Computed values

Compound; Case; Method; Remark; Elastic stiffness constant C44 [GPa]; Elastic stiffness constant C55 [GPa]; Elastic stiffness constant C66 [GPa]
polar Pca2₁ phase of Hf0.25Zr0.75O2 with 12.5 cat.% La and compensating vacancies on 3.12% of O sites; stress-free, one quasi-random Zr21Hf7La4O62 cell, single domain, axis 1 the long one and 3 along the polarization as counted from fluorite; HSE06; "not checked against measurements; the polar phase is strongly distorted"; 68; 52; 73
polar orthorhombic (Pca21) Hf0.5Zr0.5O2 with N on 3.12% of the anion sites and compensating vacancies on 1.56% of the O sites; (111) film at 0% biaxial strain, one quasi-random Hf16Zr16O61N2 cell, single domain, axis 1 the long one and 3 along the polarization as counted from fluorite; LDA; not checked against measurements; 86; 91; 125
polar Pca2₁ phase of ZrO2 with 6.25 cat.% Ca and compensating vacancies on 3.12% of O sites; (111) film at 0% biaxial strain, one quasi-random Zr30Ca2O62 cell, single domain, axis 1 the long one and 3 along the polarization as counted from fluorite; r²SCAN; "not checked against measurements; the polar phase is strongly distorted"; 69; 56; 80